{"compound": "Ba3Sr13Al8Ru8O48", "space_group": "R3m", "method": "r2SCAN meta-GGA", "magnetic moment per atom [μB/atom]": 0.00}
{"compound": "BiScIrO6", "space_group": "P21212", "method": "r2SCAN+rVV10", "magnetic moment per atom [μB/atom]": 0.00}
{"compound": "CuSi2", "space_group": "No. 12", "method": "r2SCAN meta-GGA", "magnetic moment per atom [μB/atom]": 0.00}
{"compound": "Co5Ga8", "space_group": "No. 217", "method": "DFT-LDA", "magnetic moment per atom [μB/atom]": 0.00}
{"compound": "Cu3O2(BO3)", "space_group": "No. 14", "method": "r2SCAN+U", "magnetic moment per atom [μB/atom]": 0.00}
{"compound": "VWFe6", "space_group": "Amm2", "method": "OFR2", "magnetic moment per atom [μB/atom]": 0.43}
{"compound": "Mn4Ir2Pd4Si", "space_group": "No. 123", "method": "r2SCAN meta-GGA", "magnetic moment per atom [μB/atom]": 0.08}
{"compound": "Ti2Ru2Si", "space_group": "No. 12", "method": "r2SCAN meta-GGA", "remark": "the magnetic order is undecided", "magnetic moment per atom [μB/atom]": 0.00}
{"compound": "Ca2NiAg", "space_group": "No. 10", "method": "r2SCAN meta-GGA", "remark": "the magnetic order is undecided", "magnetic moment per atom [μB/atom]": 0.04}
{"compound": "ScTa2Os5B2", "space_group": "No. 127", "method": "r2SCAN meta-GGA", "magnetic moment per atom [μB/atom]": 0.00}
{"compound": "Cs2PtAs2", "space_group": "No. 63", "method": "r2SCAN meta-GGA", "magnetic moment per atom [μB/atom]": 0.00}
{"compound": "La4NiGa3", "space_group": "Pmm2", "method": "r2SCAN meta-GGA", "magnetic moment per atom [μB/atom]": 0.00}
{"compound": "Ba2PF", "space_group": "No. 63", "method": "r2SCAN meta-GGA", "magnetic moment per atom [μB/atom]": 0.00}
{"compound": "GaTaO2", "space_group": "No. 11", "method": "r2SCAN meta-GGA", "magnetic moment per atom [μB/atom]": 0.00}
{"compound": "V3Rh5", "space_group": "Pbam", "method": "r2SCAN meta-GGA", "remark": "the magnetic order is undecided", "magnetic moment per atom [μB/atom]": 0.24}
{"compound": "FeScAlCrTe6", "space_group": "No. 14", "method": "r2SCAN+rVV10", "magnetic moment per atom [μB/atom]": 0.00}
{"compound": "Sn3Sb2Te6", "space_group": "No. 166", "method": "r2SCAN+rVV10", "magnetic moment per atom [μB/atom]": 0.00}
{"compound": "Fe2SeS2", "space_group": "No. 1", "method": "r2SCAN+rVV10", "magnetic moment per atom [μB/atom]": 0.00}
{"compound": "NbO2(CO2)", "space_group": "R-3m", "method": "r2SCAN+rVV10", "remark": "the magnetic order is undecided", "magnetic moment per atom [μB/atom]": 0.17}
{"compound": "MgV2Se4", "space_group": "No. 12", "method": "HSE06+D3", "remark": "the magnetic order is undecided", "magnetic moment per atom [μB/atom]": 0.57}
{"compound": "MgZnGe2As3P", "space_group": "No. 1", "method": "r2SCAN+rVV10", "magnetic moment per atom [μB/atom]": 0.00}
{"compound": "Cr2NbN2", "space_group": "No. 12", "method": "r2SCAN+rVV10", "magnetic moment per atom [μB/atom]": 0.00}
{"compound": "TiGe2N4", "space_group": "P4122", "method": "r2SCAN meta-GGA", "magnetic moment per atom [μB/atom]": 0.00}
{"compound": "AgAsTeO6", "space_group": "P-31c", "method": "r2SCAN meta-GGA", "magnetic moment per atom [μB/atom]": 0.00}